Computed values

At the DFT (r2SCAN) level, boron on the silicon site in high-pressure clinoenstatite (magnesium metasilicate) in C2/c, No. 15 (1/8 substitution) shows a substitution energy E_sub of 4.0 eV.